When interstitial N next to interstitial N in wurtzite AlN in P63mc (charge +1, spin 1/2, about C1 symmetry, nucleus: Al with 5 N at 1.78 to 2.28 Å, 2.28 Å from the atom with the most spin) is calculated with DFT-HSE06 (remark: the isotropic part lacks core polarization), the principal ²⁷Al hyperfine value (smallest in size) is 17.8 MHz, the principal ²⁷Al hyperfine value (middle in size) is 18.5 MHz and the principal ²⁷Al hyperfine value (largest in size) is 24.0 MHz.